DFT results

the reaction NH3* → NH2* + H* on Mo(110) precovered with 2.7 CH2CHCH2 per nm², 1.12 nm² cell by harmonic transition-state theory on optB88-vdW//rev-vdW-DF2 (remark: the same calculation in rev-vdW-DF2 missed its lab check on clean surfaces' barriers; the barrier may be too high, as the path starts above the reactants' lowest state; any barrier to entering the layer is left out) → base-10 logarithm of the reaction probability per incident gas molecule at 300 °C, if not blocked by the layer -2.5
reaction Ru(acac)2(CO)2* → Ru(acac)2(CO)* + CO* on Ru(0001) precovered with 5.0 H per nm², 1.59 nm² cell, acac: acetylacetonate by harmonic transition-state theory on rev-vdW-DF2 (remark: this method missed its lab check on clean surfaces' barriers; the search may have missed a lower arrangement of the layer; any barrier to entering the layer is left out; may be too fast, as any rise to the separated fragments isn't counted) → base-10 logarithm of the reaction probability per incident gas molecule at 300 °C, if not blocked by the layer 0.0
elementary step C$_2$H$_2$_ad → 2 CH_ad on Rh(111) with a C precoverage of 4.0 × 10¹⁴ atoms/cm², slab cell with a surface area of 1.01 nm² by harmonic transition-state theory on optB88-vdW//rev-vdW-DF2 (remark: the same calculation in rev-vdW-DF2 missed its lab check on clean surfaces' barriers; the barrier may be far too high, as the top wasn't joined to the reactant; any barrier to entering the layer is left out; no saddle, as the path falls straight to the products) → base-10 logarithm of the reaction probability per incident gas molecule at 300 °C, if not blocked by the layer 0.0